Computed values

When tetragonal AuPt$_{3}$ (P4/mmm) is calculated with SevenNet-l3i5 (machine-learned potential), the volume is 16.3 Å³/atom. We ran DFT-PBEsol on YPdAlSi2 (I-4m2) and found that its bulk modulus is 125 GPa. When tetragonal AuLaSi (I-4m2) is calculated with DFT-r2SCAN, the lattice constant a is 4.306 Å, the lattice constant c is 15.19 Å, the density is 8.586 g/cm³ and the mean distance to the nearest neighbour is 2.724 Å. When trigonal HgCd$_{3}$S$_{3}$Se (P3m1) is calculated with DFT-PBEsol (remark: without LO-TO splitting), the highest zone-center phonon is 286 cm-1.